Computed values

At the hybrid DFT (HSE06) level, Cs$_{4}$Cu$_{2}$SbBi in No. 38 shows a calculated max. energy gap near E$_{F}$ of 1.565 eV and a calculated energy gap between occupied and unoccupied states of 1.565 eV.
At the DD-r2SCANH level, $\mathrm{C_{Ge}}$ (site 2 of 7) in Sn$_{2}$Si$_{5}$Ge$_{7}$ in No. 1 (1 in 14) shows a calculated max. energy gap near E$_{F}$ of 0.769 eV and a calculated energy gap between occupied and unoccupied states of 0.769 eV.
At the GW (G₀W₀@r2SCAN) level, neutral $\mathrm{V_{O}}$ in NaCd$_{2}$GaO$_{4}$ in No. 121 (40-atom cell) shows a calculated max. energy gap near E$_{F}$ of 2.652 eV and a calculated energy gap between occupied and unoccupied states of 2.652 eV.
At the DSH level, Cd$_{5}$Zn$_{5}$S$_{8}$Se$_{2}$ in No. 8 shows a calculated max. energy gap near E$_{F}$ of 2.559 eV and a calculated energy gap between occupied and unoccupied states of 2.559 eV.